Formula; Space group; System; Method; Remark; Result
reaction SiBr4(g) + SiHCl3(g) → SiBr3SiCl3(g) + HBr(g); -; -; r2SCAN-D4//ωB97X-D3(BJ); not checked against measurements; enthalpy change of the reaction at 298 K 73.6 kJ mol⁻¹
4H-SiC; P63mc; O on C's site next to Sc on Si's site, in its lowest form at each charge; DD-r2SCAN; not checked against measurements; "donor level (0/+) above Ev 2.58 eV; linear pressure coefficient of ε(+1/0) − E_VBM 23 meV/GPa; pressure coefficient of EC − ε(+1/0) -20 meV/GPa"
bismuth interstitial in hydrogenated silicon nitride glass (SiN:H), 20 at.% hydrogen; -; charge +1, Fermi level at the gap centre, ⟨lowest-energy site⟩ averaged over the simulation cells; r2SCAN; "not checked against measurements; the glass is a bond-switching model; the guest binds to a flaw of the glass in some cells"; "solution energy referenced to bulk Bi 2.63 eV; solution energy (atomic Bi reference) 0.35 eV"
free-standing (10-10) film of 4 cation layers cut from hexagonal (P-3m1) La2O3; -; planes indexed in a 3.9 × 3.9 × 6.1 Å lattice, (2×1) surface mesh, loading of 5 H2O/48 Å² on each face; r2SCAN+rVV10; not checked against measurements; "average Bader charge on the cations of cation plane 1, counting inwards from the surface (mean of the two sides) 2.16 e; average Bader charge on the cations of cation plane 2, counting inwards from the surface (mean of the two sides) 2.10 e"
Zn4SeS3; P-43m; Sr replacing Zn (SrZn), ordered alloy, chemical potentials referenced to the elemental phases; r2SCAN with HSE06 band edges; "not converged with the cell's size; not checked against measurements"; "defect formation energy E^f for a mid-gap Fermi level -1.14 eV; most stable charge state with the Fermi level at midgap 0.00 e"
the reactant complex of the gas-phase protolysis Al(CH3)2Cl + CH3C(O)OH → Al(CH3C(O)O)(CH3)Cl + CH4; -; singlet; ωB97X-D3(BJ); -; "distance between the Al and C atoms whose bond is broken in the reaction 1.95 angstrom; Al-C MBO (bond broken on reaction) 1.08; distance between the H and O atoms whose bond is broken in the reaction 1.01 angstrom; H-O MBO (bond broken on reaction) 0.84; Al–O separation for the bond created by the reaction 1.92 angstrom; Mayer bond order of the Al–O bond formed in the reaction 0.53"
α-Al2O3; R-3c; In replacing Al (InAl), ground-state structure at each charge state q; HSEsol; "the supercell may bias an open shell's anisotropy; not checked against measurements"; "gradient of formation energy against tensile biaxial strain, (001) plane, charge +1, p-type limit (EF at VBM) -241 meV/%; dE_f/dε for uniaxial stress ∥ [100] (ε > 0 in tension, q = +1, EF = E_VBM, min. over orientations) -98 meV/%; strain coefficient of the formation energy (tension positive) for uniaxial loading along [100] with free lateral relaxation, most positive over orientations, charge +1, Fermi level at EV -78 meV/%"
bare tetragonal SrTiO3(001), SrO-ended; -; ordered monolayer of the phosphonic acid C6H7O3P (R-PO(OH)2 → RPO3H* + H*, R = phenyl, H* on a surface anion); BEEF-vdW on rev-vdW-DF2 geometries; "not checked against measurements; a small difference, which magnifies errors; at one density or more, protons moved, so the layer isn't quite the equation's product; at one density or more, includes a rearrangement of the surface"; differential reaction energy per molecule from 2.20 to 3.30 molecules/nm² (negative = favorable) -1.4 eV